First-principles data

[PBEsol+D3(BJ)+SOC] ordered Rb0.5K0.5SbS2 in C2, monoclinic, biaxially strained by -0.8% in the (001) plane: calculated band gap E_g = 1.59 eV
[BLYP] LuSr2AsO6 in Fm-3m, cubic: electron band mass = 0.37 m_0
[r2SCAN] Cu2BeI4 in I-42m, tetragonal: hole effective mass (harmonic mean over directions) = 0.738 m_0
[r2SCAN] Mg2Zn4Se3Te3 in P3m1: hole effective mass (harmonic mean over directions) = 0.385 m_0
[PET-OMat-S (machine-learned potential)] Mg2SiGeP4 in I-4: modulus of rigidity (Hill average) = 32.71 GPa, Hill Young's modulus E_H = 84.34 GPa, elastic stiffness coefficient c11 = 106.7 GPa, elastic stiffness coefficient c12 = 47.67 GPa, elastic stiffness coefficient c13 = 54.49 GPa, elastic stiffness coefficient c33 = 78.69 GPa
[HSE06] SnGe5Se5Te in P3m1, trigonal: calculated band gap E_g = 0.54 eV
[r2SCAN] ZrSc2Ba3O9 in P-3m1, trigonal: lattice parameter a = 5.922 Å, c-axis length = 7.265 Å, D_calc = 5.548 g/cc, average nearest-neighbor distance = 2.261 Å, shortest Sc nearest-neighbour distance = 2.093 Å, longest Sc bond length in the first coordination shell = 2.102 Å
[MACE-MPA-0 (machine-learned potential)] Cu3AsS4 in I-42m, +2% uniaxial strain along [100]: min. optical phonon freq. at Γ (imag. as negative) = 77.13 cm^-1